Q: What does PBEsol give for HfTiC2 in P4/nmm (remark: without LO-TO splitting)?
A: The highest-frequency Γ mode without LO–TO splitting is 690 cm-1.

Task: estimate the PET-OMAD-S (machine-learned potential) result for L12 LaSn₃ (remark: without LO-TO splitting).
Answer: highest-frequency Γ mode without LO–TO splitting 139 cm-1